Formula	Space group	System	Functional	Result
orthorhombic In<sub>2</sub>AlP<sub>2</sub>As	Imm2	using the In<sub>2</sub>GaP<sub>2</sub>As cell parameters	r²SCAN	mean NN distance 2.444 angstrom; average Al-site bond length (4 nearest neighbors) 2.418 angstrom
rhombohedral ordered Zn<sub>0.5</sub>Cd<sub>0.5</sub>Te	R3m	+2.25% equibiaxial strain in (0001), other strain components zero	GGA-PBE	mean NN distance 2.771 angstrom; minimum first-shell distance around Zn 2.694 angstrom; maximum distance from Zn to its first-shell neighbors 2.789 angstrom
FeGeSi	Ima2	+5.4% shear strain between [001] and [100]	GGA-PBE	mean NN distance 2.426 angstrom; minimum first-shell distance around Ge 2.464 angstrom; maximum distance from Ge to its first-shell neighbors 2.583 angstrom
ordered Zr<sub>0.5</sub>Ti<sub>0.5</sub>Se<sub>2</sub>	-	2D sheet, in-plane strain: +1%, biaxial	GGA-PBEsol	mean NN distance 2.582 angstrom; thickness excluding van der Waals radii 3.148 angstrom; minimum first-shell distance around Ti 2.565 angstrom; maximum distance from Ti to its first-shell neighbors 2.567 angstrom
trigonal PbSiCl<sub>6</sub>	P312	applied [11-20]–[0001] shear of +2.25%	PBE+D3(BJ)	mean NN distance 2.319 angstrom; minimum first-shell distance around Pb 2.883 angstrom; maximum distance from Pb to its first-shell neighbors 2.888 angstrom
Zr2VN3	P-3m1	on the lattice of Zr2NbN3	GGA-PBE	mean NN distance 2.247 angstrom; average V-site bond length (6 nearest neighbors) 2.197 angstrom
AuITe2	Pmma	shear strain of +1.5% between the [010] and [100] directions	r²SCAN	mean NN distance 2.889 angstrom; minimum first-shell distance around Au 2.710 angstrom; maximum distance from Au to its first-shell neighbors 2.716 angstrom
Ru4Co3Ni	P4/mmm	on the lattice of Fe4Co3Ni	GGA-PBE	mean NN distance 2.459 angstrom; average Ru-site bond length (8 nearest neighbors) 2.464 angstrom
Ta3Nb5N8	Imm2	+2.4% uniaxial strain along [001], other dimensions held	GGA-PBE	mean NN distance 2.219 angstrom; minimum first-shell distance around Nb 2.226 angstrom; maximum distance from Nb to its first-shell neighbors 2.269 angstrom
titanium(III) bromide	-	2D sheet, uniaxial Δa/a<sub>0</sub> = +1.5% at fixed transverse dimensions, with a the shortest lattice vector	GGA-PBEsol	mean NN distance 2.529 angstrom; thickness excluding van der Waals radii 3.061 angstrom; minimum first-shell distance around Br 2.511 angstrom; maximum distance from Br to its first-shell neighbors 2.583 angstrom
SnSi3Ge4	I-42m	+2.4% shear strain between [001] and [110]	GGA-PBEsol	mean NN distance 2.419 angstrom; minimum first-shell distance around Sn 2.594 angstrom; maximum distance from Sn to its first-shell neighbors 2.616 angstrom
orthorhombic ZrVSi<sub>2</sub>	Pmc2<sub>1</sub>	using the ZrTiSi<sub>2</sub> cell parameters	GGA-PBE	mean NN distance 2.545 angstrom; average V-site bond length (7 nearest neighbors) 2.713 angstrom